Calculated properties

DFT (r2SCAN) run on amorphous In-Ga-Zn oxide (In:Ga:Zn = 3:2:1), In atom (bonded to 6 O; 3.16 Å from the defect) at interstitial H (charge -1; as H on metal; nearest metals In at 1.8 Å, In at 2.2 Å, Zn at 2.8 Å, In at 3.2 Å and Ga at 3.4 Å) (remark: not checked against measurements; a learned potential made the glass; usually not the lowest form at this charge; without the cell's charged background, about 0.2 eV higher per unit of positive charge; with the core hole its sign may differ) finished: initial-state contribution to the In 1s binding energy shift from the average over In atoms in the defect-free film = 0.17 eV, initial-state chemical shift of the In 1s XPS binding energy from the same atom's defect-free value = -0.21 eV